{"compound": "Ti2PdCu3", "space_group": "No. 15", "method": "r²SCAN", "atomic volume [Å³/atom]": 13.6}
{"compound": "Sc6C2O2N", "space_group": "No. 12", "method": "r²SCAN", "stiffness coefficient c44 [GPa]": 100, "stiffness coefficient c55 [GPa]": 106, "stiffness coefficient c66 [GPa]": 120, "stiffness coefficient c15 [GPa]": 11.7, "stiffness coefficient c25 [GPa]": -14.3, "stiffness coefficient c35 [GPa]": -0.8}
{"compound": "AgRhO3", "space_group": "No. 51", "method": "r²SCAN", "largest sphere-integrated spin magnetic moment [Bohr magnetons]": 0.29}
{"compound": "Fe2Ni5Rh5", "space_group": "No. 12", "method": "r²SCAN", "average QTAIM atomic volume of Fe [Å3]": 10.2, "average QTAIM atomic volume of Ni [Å3]": 10.9, "average QTAIM atomic volume of Rh [Å3]": 14.8}
{"compound": "Au6GaSb2", "space_group": "No. 12", "method": "r²SCAN", "abs. cross section per particle volume (small sphere in water, 400–700 nm) [μm²/μm³]": 14, "abs. cross section per particle volume (small sphere in water, 700–1350 nm) [μm²/μm³]": 3.2}
{"compound": "FrMg4Sb3", "space_group": "No. 123", "method": "r2SCAN+rVV10", "atomic volume [Å³/atom]": 32.1}
{"compound": "Na2EuIO6", "space_group": "No. 14", "method": "r²SCAN", "density of states effective mass for electrons [mₑ]": 11, "effective DOS Nc (T = 300 K) [per cm³]": 9e+20, "energy distance to the next-lowest conduction band with the same spin orientation [eV]": 0.00, "ΔE from CBM to opposite-spin CBM [eV]": 2.65, "effective mass of holes [mₑ]": 2.9, "mh* (DOS) [mₑ]": 2.0}
{"compound": "fluorite-type PtGa2", "space_group": "No. 225", "method": "r²SCAN", "bare plasma frequency ωpl [eV]": 8.51, "Fermi velocity vF (rms) [×10⁵ m/s]": 11.6, "figure of merit ρ0λ [×10⁻¹⁶ Ω m²]": 8.10}